Computed values

formula & space group & theory & shear modulus G [GPa] & Young's modulus [GPa] \\
\hline
Ba2AuN & #194 & r2SCAN+rVV10 & 18.1 & 47.6 \\